Calculations on a 6-atom W cluster on bare RuAl(110) (lowest flat-lying form) with PBEsol yield a shortest W-W distance within the cluster of 2.41 Å, a shortest distance to a surface Ru atom of 2.37 Å, a net Bader charge on the cluster of -0.41 e, a net Hirshfeld spin moment on the cluster of 0.0 μB and an adhesion energy against the free cluster frozen in this shape (positive if bound) of 23.17 eV.
With r²SCAN+rVV10, we obtain for W_6/m-WO3(001) (clean surface) (energetically preferred flat adsorption geometry) (remark: the flat form isn't level) a shortest W-W distance within the cluster of 2.35 Å, a shortest distance to a surface O atom of 1.95 Å, a net Bader charge on the cluster of 4.33 e, a net Hirshfeld spin moment on the cluster of 1.1 μB and an adhesion energy against the free cluster frozen in this shape (positive if bound) of 14.53 eV.
With r²SCAN+rVV10, we obtain for a 3-atom W cluster on bare Si0.5Ge0.5(100), with buckled dimers (p(2×2)) (lowest form found, including any reaction with the surface) (remark: may include a change of the surface itself; an atom lies within the surface; it reacts with the surface, and a lower structure may well be missing) a shortest W-W distance within the cluster of 2.43 Å, a shortest distance to a surface Ge atom of 2.47 Å, a net Bader charge on the cluster of 0.94 e, a net Hirshfeld spin moment on the cluster of 0.0 μB and an adhesion energy against the free cluster frozen in this shape (positive if bound) of 14.45 eV.
Calculations on an adsorbed W 4-mer on clean rutile-type TiO2(110) (energetically preferred flat adsorption geometry) with r²SCAN+rVV10 (remark: depends on the slab's thickness) yield a shortest W-W distance within the cluster of 2.42 Å, a shortest distance to a surface O atom of 1.99 Å, a net Bader charge on the cluster of 2.66 e, a net Hirshfeld spin moment on the cluster of 2.0 μB and an adhesion energy against the free cluster frozen in this shape (positive if bound) of 10.00 eV.